DFT results

At the HISS level, a near-interface Ge dangling bond (three O neighbours) with an extra Br, GeO2 on Ge(001) (3.6 Å into the amorphous GeO2 from interface 2) (remark: one site in one model; a nearby site is lower; a lower state of another sort isn't counted; the site was built around H, so may be tight; a lower structure may be missing; not checked against measurements) shows a binding energy E_b referenced to an isolated Br atom, positive for a bound state, with the defect charge unchanged at 0 of 2.78 eV and a BE relative to gas-phase atomic Br (E_F = (E_C + E_V)/2 of Ge, positive = favorable binding) of 2.78 eV.